Computed values

bare ruthenium(0001), pentakis(dimethylamido)tantalum adsorbed on a full inhibitor layer of (dimethylamino)trimethylsilane (bound by SiMe3(NMe2) → SiC5H14N* + ½ H2; 1.9 per nm²), 1.57 nm² periodic slab model; r2SCAN+rVV10; shortest distance from the molecule's H to an inhibitor's H: 2.08 Å; height of the precursor's Ta above the undisturbed layer's top heavy atom: 3.1 Å; net Bader charge of the adsorbed molecule: 0.00 e
bare copper(111), tricarbonyl(trimethylenemethane)ruthenium adsorbed on a full inhibitor layer of methanethiol (bound by MeSH → CH3S* + ½ H2; 6.1 per nm²), 1.48 nm² periodic slab model; r2SCAN+rVV10; shortest distance from the molecule's H to an inhibitor's H: 2.21 Å; height of the precursor's Ru above the undisturbed layer's top heavy atom: 3.3 Å; net Bader charge of the adsorbed molecule: -0.01 e
bare tungsten(110), (cyclopentadienyl)tris(dimethylamido)hafnium adsorbed on a full inhibitor layer of butanethiol (bound by BuSH → C4H9* + S* + ½ H2; 2.7 per nm²), 1.48 nm² periodic slab model; r2SCAN+rVV10; shortest distance from the molecule's H to an inhibitor's H: 2.02 Å; height of the precursor's Hf above the undisturbed layer's top heavy atom: 2.2 Å; net Bader charge of the adsorbed molecule: 0.01 e
amorphous WO₃ surface bearing 4.1 OH groups per square nanometer, a model of the native oxide on W metal, tricarbonyl(trimethylenemethane)ruthenium adsorbed on a full inhibitor layer of (dimethylamino)trimethylsilane (bound by SiMe3(NMe2) + H* → SiC3H9* + C2H7N; 2.7 per nm²), 1.46 nm² periodic slab model; r2SCAN+rVV10 (remark: one patch of a glass that a learned potential made); shortest distance from the molecule's H to an inhibitor's H: 2.30 Å; height of the precursor's Ru above the undisturbed layer's top heavy atom: 2.1 Å; net Bader charge of the adsorbed molecule: 0.00 e
clean TiN(100), bis(cyclopentadienyl)dihydridomolybdenum adsorbed on a full inhibitor layer of butanethiol (bound by BuSH → C4H9S* + ½ H2; 5.6 per nm²), less one molecule per cell,, 1.78 nm² periodic slab model; r2SCAN+rVV10 (remark: the reference layer relaxed to a lower form); shortest distance from the molecule's H to an inhibitor's H: 2.24 Å; height of the precursor's Mo above the undisturbed layer's top heavy atom: 3.1 Å; net Bader charge of the adsorbed molecule: 0.03 e
methylated amorphous SiO2 (a model of SiOCH), with 2.8 Si-CH3 and 1.4 OH per nm², bis(ethylcyclopentadienyl)ruthenium adsorbed on a full inhibitor layer of (dimethylamino)dimethyl(octyl)silane (bound by SiMe2(nOct)(NMe2) + H* → SiC10H23* + C2H7N; 0.7 per nm²), 1.45 nm² cell; r2SCAN+rVV10 (remark: one patch of a glass that a learned potential made; the slab may have a lower form); shortest distance from the molecule's H to an inhibitor's H: 2.16 Å; height of the precursor's Ru above the undisturbed layer's top heavy atom: 1.8 Å; net Bader charge of the adsorbed molecule: 0.02 e
amorphous HfO2 with 6.7 OH per nm², bis(ethylcyclopentadienyl)ruthenium adsorbed on a full inhibitor layer of aniline (bound by aniline + OH* → C6H6N* + H2O; 4.2 per nm²), 1.19 nm² cell; r2SCAN+rVV10 (remark: one patch of a glass that a learned potential made); shortest distance from the molecule's H to an inhibitor's H: 1.99 Å; height of the precursor's Ru above the undisturbed layer's top heavy atom: 1.2 Å; net Bader charge of the adsorbed molecule: 0.00 e